First-principles data

| formula | symmetry | theory | remark | magnetization M [μB/atom] |
|---|---|---|---|---|
| AlCuLa2O6 | R-3 | r2SCANh | - | 0.00 |
| BC2ClF12OS | P1 | r2SCAN+D4 | - | 0.00 |
| NaLiMgAlBTe5 | C2221 | B3LYP | - | 0.00 |
| Be5SSe4 | P3m1 | r2SCAN+rVV10 | - | 0.00 |
| Mg3S6Sb5Se6Y | Cm | r2SCANh | - | 0.00 |
| BeMgO4Si | Pnma | r²SCAN | - | 0.00 |
| NOW | P2_1/c | r²SCAN | - | 0.00 |
| O5RuSr3 | P4/mmm | r²SCAN | the magnetic order is undecided | 0.00 |
| hexagonal La2O2S | P-3m1 | r2SCAN+rVV10 | - | 0.00 |
| Br3Sb | R-3c | r²SCAN | - | 0.00 |
| Cr4La3O16Y | P-4m2 | r2SCAN+U | - | 0.00 |
| Dy2O12Pb3SrTa2 | P2_1 | r²SCAN | 4f moments left out | 0.00 |
| Ca4HfN4 | Cmcm | r²SCAN | - | 0.00 |
| Pd2Se4Si | I4_1/amd | r2SCAN+rVV10 | - | 0.00 |
| FeOsSi4 | Cmce | r²SCAN | - | 0.00 |
| Al2Ba3Bi4 | C2/c | HSE06 | - | 0.00 |
| tungstenite (S2W) | P6_3/mmc | r2SCAN+D4 | - | 0.00 |
| HgMg3Te4 | P-43m | r2SCAN+rVV10 | - | 0.00 |
| CdSb2Sr2 | Cmc2_1 | r2SCAN+rVV10 | - | 0.00 |
| CuPdO2 | Pmmm | HSE06 | - | 0.00 |
| LiCu4Sn | F-43m | r²SCAN | - | 0.00 |
| Na2NbO4Ta | Pmma | r²SCAN | - | 0.00 |
| Cr2GeNiO6 | R3 | r2SCAN+U | - | 0.00 |
| paracelsian (Al2BaO8Si2) | - | r²SCAN | - | 0.00 |
| Nb2NiTe6 | C2/m | r2SCAN+rVV10 | - | 0.00 |
| Sm2BiTe | R-3m | r²SCAN | 4f moments left out | 0.00 |
| Co3Mn4Ni | Im-3m | r²SCAN | - | 2.14 |
| O4SnZr | P2/c | HSE06 | - | 0.00 |
| Ta9Ir8AuGa2Ge7 | I-4m2 | r²SCAN | - | 0.00 |
| Au4Sc | I4/m | r²SCAN | - | 0.00 |
| C3NTa6 | R-3 | r²SCAN | - | 0.00 |
| NbTe3Ti | Cm | r2SCAN+rVV10 | the magnetic order is undecided | 0.18 |